Ni2Pd4Cu3 (No. 12)
functional: r²SCAN
E_f: -0.02 eV per atom

CuNiSnO4 (No. 74)
functional: r2SCAN+U
E_f: -1.34 eV per atom

C12H16NiO2S8 (P-1)
functional: r2SCAN+rVV10
E_f: -0.10 eV per atom

NbPtGa (No. 187)
functional: r²SCAN
E_f: -0.64 eV per atom

Mn2PuSe4 (Cmcm)
functional: r²SCAN
E_f: -1.22 eV per atom

Zr3Ni8Au (P3m1)
functional: r²SCAN
E_f: -0.43 eV per atom

ScCo8 (No. 139)
functional: r²SCAN
E_f: -0.01 eV per atom

La4Rh3Ge (No. 25)
functional: r²SCAN
E_f: -0.80 eV per atom

La2NiGa (P21/m)
functional: r²SCAN
E_f: -0.47 eV per atom

BiVSe2 (No. 5)
functional: r²SCAN
E_f: -0.66 eV per atom

MnCu5Au6 (No. 10)
functional: r²SCAN
E_f: -0.09 eV per atom

Li2FeSi4O10 (No. 2)
functional: r2SCAN+U
E_f: -2.77 eV per atom

Ba3Fe2PtO9 (No. 186)
functional: r2SCAN+U
E_f: -2.08 eV per atom

Mn2Pd9Sn (No. 123)
functional: r²SCAN
E_f: -0.40 eV per atom

perovskite potassium vanadium trifluoride
functional: r2SCAN+U
E_f: -3.07 eV per atom

Tl3Cd2MnF9 (No. 164)
functional: r2SCAN+U
E_f: -2.37 eV per atom